DFT results

Mg₄RhNi [I422] was studied in HSE12s (remark: without LO-TO splitting), where its highest zone-center phonon frequency equals 307 cm-1.